{"formula": "non-crystalline SiO2 with 4.1 surface OH groups per square nanometer", "case": "Mo(CO)6 adsorbed on a full inhibitor layer of butyltrihydroxysilane (bound by Si(nBu)(OH)3 + H* → SiC4H11O2* + H2O; 2.8 per nm²), 1.45 nm² surface unit cell, gas-phase pressure of 10 Pa", "xc": "transition-state theory on r2SCAN+rVV10", "remark": "not checked against measurements; one patch of a glass that a learned potential made; the slab has a lower form; with estimated vibrations", "log10 of the equilibrium fractional coverage of the molecular (non-dissociated) precursor state at 250 °C, ignoring its reactions": -6.9}